Computed values

[PBEsol ΔSCF on r²SCAN+rVV10 geometries] (2×2)-O_hcp/Ru(0001) at θ_O = 0.25, surface Ru atom (bonded to H and 9 Ru; 1.2 Å below the adsorbate-free surface's top heavy atom) beside intact adsorbed 2,2,6,6-tetramethyl-3,5-heptanedione (enol), adsorbed at a surface density of 0.57 × 10¹⁴ per cm² (remark: its lab check passed, but had no case like this): Ru 3d5/2 BE (vs. EF, one-point calibration to experiment) = 279.57 eV, Ru 3d5/2 BE shift from the substrate signal = -0.42 eV